Simulation summary

The etch step (*Si)(*SiH)2SiBr + H2O(g) → (*Si)(*SiH)SiBr(OH) + *SiH2 (H2O breaking the Si-Si chain bond) on Si(110):H (1 H per top Si) (periodic slab with a lateral area of 1.25 nm²) was studied in r2SCAN+rVV10 (remark: its k-points omit Γ, so the gap may be too wide), where its calculated initial thin-slab band gap including surface states equals 2.08 eV, its calculated energy gap E_g of the thin slab with its surface states at the transition state equals 1.97 eV and its calculated energy gap E_g of the thin slab with its surface states after reaction, before product desorption equals 2.03 eV.
A surface O atom (bonded to 2 Hf, and to Hf of the adsorbate; 1.5 Å below the adsorbate-free surface's top heavy atom) beside the adsorbed product of the step O-H* + O-Hf(C5H5)(NMe2)2* → (O)2Hf(C5H5)(NMe2)* + HNMe2 (earlier: HfCp(NMe2)3 binds at O-H and loses NMe2 as HNMe2) on amorphous HfO2 surface at a coverage of 6.7 OH per nm² (0.84 nm⁻² coverage) was studied in r2SCAN ΔSCF on r2SCAN+rVV10 geometries (remark: its lab check passed, but had no case like this; one small patch, and a learned potential made the glass; the product may have lower forms), where its E_B(O 1s) (adsorbate-free surface E_vac = 0, calibrated to one experimental line) equals 534.58 eV, its O 1s binding energy shift relative to the substrate peak equals 0.23 eV, its O 1s BE shift from the substrate line (initial-state part only) equals 0.20 eV and its final-state contribution to the O 1s core-level shift relative to the substrate peak equals 0.03 eV.
Within r2SCAN on r2SCAN+rVV10 geometries, a surface Ni atom (bonded to 4 Si, and to N of the adsorbate; 0.3 Å above the adsorbate-free surface's top heavy atom) beside reacted Ta(NMe2)5 (split into C8H24N4Ta (on Ni and Si) and C2H6N (on Ni and Si)) on bare NiSi(010), in the setting Pnma, whose b is the shortest axis (coverage 0.44 per nm²) (remark: the thin slab distorts; the surface is metastable, as it has a lower form; other products may be lower) is found to have a ground-state QTAIM charge of Ni of -0.46 e and a Ni Bader charge (core-hole state, incl. hole charge) of -0.06 e.
The etch step *AlF + *O + HCl(g) → *AlF-Cl + *O-H (HCl splitting its H-Cl bond) on fluorinated α-Al2O3(1-102) with surface densities of 8.2 nm⁻² terminal F and 8.2 nm⁻² bridging F (at a site with one Al that starts bonded to O at 1.83, O at 1.85, O at 1.88, O at 1.94, O at 2.00 and F at 1.93 Å, 1.22 nm² cell) was studied in RPBE//r2SCAN+rVV10 (remark: not checked against measurements; the surface is metastable, as it has a lower form), where its reactant adsorption energy (negative if bound) equals 0.07 eV.
Within DFT (r2SCAN), the complex formed by cadmium incorporated on the gallium sublattice and iron incorporated on the gallium sublattice in α-gallium(III) nitride (lowest formation energy configuration for each q) (remark: the spin is unsure; not checked against measurements) is found to have an Ω_rel for q = +1 with E_F at the valence-band maximum of 7.6 Å^3, a relaxation volume (charge state +1, electron reservoir at the CBM) of 13.3 Å^3, a slope of defect formation energy vs. (001) biaxial tensile strain, charge state +1, Fermi level at VBM of -161 meV/%, a dE_f/dε for uniaxial stress ∥ [100] (ε > 0 in tension, q = +1, E_F = E_VBM, min. over orientations) of -75 meV/% and a strain coefficient of the formation energy (tension positive) for uniaxial loading along [100] with free lateral relaxation, most positive over orientations, charge +1, Fermi level at E_V of -33 meV/%.
heavily doped InGaZnO4 (R3m) in which 1.4×10²¹ selenium atoms per cm³ replace 11.1% of the gallium atoms (crystal with separate Ga and Zn layers, neutral dopants in a periodic supercell, undoped r2SCAN lattice parameters, C_s site symmetry, without SOC) was studied in HSE06 on r2SCAN geometries (remark: not checked against measurements; another form is close in energy, and other methods may prefer it), where its calculated lowest minority-spin in-gap impurity band centre, E − E_VBM equals 0.51 eV, its calculated E_min(IB, minority spin) − E_VBM for the lowest in-gap impurity band equals 0.29 eV, its calculated minority-spin lowest impurity band in the gap, top above the valence band maximum equals 0.56 eV, its filling of the lowest minority-spin dopant-induced band in the energy gap equals 100 %, its localisation on the Se atom of the lowest minority-spin in-gap impurity band equals 17 % and its fraction of the lowest minority-spin in-gap impurity band localized on the neighbors of Se equals 59 %.
polar Pca2₁ HfO2 with cation-site fractions of 3.12% Sr and 6.25% Nb (0 GPa, one Hf29Nb2SrO64 quasirandom supercell, spatially uniform +P to −P switching, cross-plane oxygen motion through Pbcm) was studied in DFT (r2SCAN) (remark: not checked against measurements), where its switching barrier E_b equals 165.7 meV per formula unit, its energy of the polarization-reversed state with respect to the starting state, for a fixed dopant arrangement equals -1.4 meV per formula unit and its P_sp (half the switching charge along c) equals 69.1 μC cm⁻².
Within DD-PBE0 on HSE06 geometries, S on O's site in alpha-quartz GeO2 (P3121) (charge +1, spin 1/2, about C1 symmetry, nucleus: O with 2 Ge at 1.73 to 1.75 Å, 3.02 Å from the atom with the most spin) (remark: a lower, rearranged state exists) is found to have a ¹⁷O Fermi contact term of -5.33 MHz, an electron–nuclear dipolar coupling constant T for ¹⁷O (A∥ = A_iso + 2T) of -4.65 MHz, a ¹⁷O quadrupolar coupling constant C_Q of -7.41 MHz and a spin density integrated over the atom's Voronoi cell of 0.025 electrons.
Within RPBE on r2SCAN geometries, indium incorporated on the nitrogen sublattice in vanadium mononitride (VN) (P-6m2, No. 187) (remark: not checked against measurements; a structure wasn't relaxed in its final electronic state) is found to have a dissolution energy of In with bulk In and N2 as reference states of 12.45 eV.
Within PBEsol on r2SCAN geometries, iridium incorporated on the silicon sublattice in tungsten silicide (WSi2) (I4/mmm, No. 139) (remark: not checked against measurements; may not be converged with the cell's size) is found to have a solution energy of Ir relative to bulk Ir and bulk Si of 2.76 eV.
tetragonal SrTiO3(001), SrO-ended, hydroxylated and restructured, bearing OH bridged between two Sr as well as lattice OH, with 0.8 OH nm⁻² replaced by F (lateral cell area of 1.21 nm²) was studied in HSE06//r2SCAN+rVV10, where its HOMO level of the slab's upper half relative to vacuum equals -5.94 eV and its CBM of the slab's upper half vs. vacuum equals -2.24 eV.
Carbon incorporated on the silicon sublattice in β-trisilicon tetranitride (P63/m, No. 176) (spin state with total moment 0 μB for defect charge 0 and 1 μB for defect charge -1) was studied in HISS (remark: one charge is never the lowest (negative U); this method missed its lab check), where its (0/−1) thermodynamic transition level above the valence band edge equals 4.71 eV and its (0/−1) thermodynamic transition level below the conduction band edge equals 1.92 eV.